Computed values

We ran HSE06 on an Au_Ag center in AgCuCdGeSe4 [I-4] (sublattice concentration 1/4) and found that its substitution energy E_sub is 0.57 eV.